First-principles data

Within r²SCAN+rVV10 shifted to the HSE06 gap, C11H11ClN4O2 (Cc) is found to have an absorption threshold for vertical transitions at α = 1 μm⁻¹ of 4.10 eV, a calculated onset energy in excess of the band gap E_g of 0.01 eV, an absorption threshold for vertical transitions at α = 10 μm⁻¹ of 4.10 eV, a direct optical absorption coefficient α at λ = 589 nm of 0.00 per μm and an ideal solar cell efficiency for a 0.5 μm thick absorber with direct absorption only of 0.0 %. Rb2ReBr5Cl (I4mm, #107) was studied in r²SCAN+rVV10 shifted to the HSE06 gap, where its absorption threshold for vertical transitions at α = 1 μm⁻¹ equals 3.08 eV, its calculated onset energy in excess of the band gap E_g equals 0.42 eV, its absorption threshold for vertical transitions at α = 10 μm⁻¹ equals 3.13 eV, its direct optical absorption coefficient α at λ = 589 nm equals 0.00 per μm and its ideal solar cell efficiency for a 0.5 μm thick absorber with direct absorption only equals 2.8 %. Within r²SCAN+U shifted to the HSE06 gap, CsFeBP3O11 (Pnma, #62) is found to have an absorption threshold for vertical transitions at α = 1 μm⁻¹ of 4.20 eV, a calculated onset energy in excess of the band gap E_g of 0.05 eV, an absorption threshold for vertical transitions at α = 10 μm⁻¹ of 4.39 eV, a direct optical absorption coefficient α at λ = 589 nm of 0.00 per μm and an ideal solar cell efficiency for a 0.5 μm thick absorber with direct absorption only of 0.0 %. Within r²SCAN+rVV10 shifted to the HSE06 gap, PtO2(O2) (C2/m, #12) is found to have an absorption threshold for vertical transitions at α = 1 μm⁻¹ of 3.84 eV, a calculated onset energy in excess of the band gap E_g of 0.43 eV, an absorption threshold for vertical transitions at α = 10 μm⁻¹ of 3.95 eV, a direct optical absorption coefficient α at λ = 589 nm of 0.00 per μm and an ideal solar cell efficiency for a 0.5 μm thick absorber with direct absorption only of 0.3 %.